1. an isolated pair of neutral Ca and Pb atoms, lowest electronic state found, relative to the separate atoms: scalar-relativistic ωB97M-V (remark: not checked against measurements; lacks spin-orbit coupling, which matters here) interatomic potential energy U(r) at r = 1 Å 193.9 eV, interatomic potential energy U(r) at r = 1.1 Å 131.2 eV, interatomic potential energy U(r) at r = 1.2 Å 90.05 eV, interatomic potential energy U(r) at r = 1.3 Å 62.30 eV, interatomic potential energy U(r) at r = 1.4 Å 43.25 eV, interatomic potential energy U(r) at r = 1.5 Å 30.10 eV
2. Co at a (11-23)[1-100] STGB in hcp Ru, 1.21 solutes per nm² of boundary: RPBE (remark: the same calculation in r2SCAN missed its lab check) impurity segregation energy at its preferred segregation site, relative to its preferred site in bulk ruthenium (negative if bound) -0.25 eV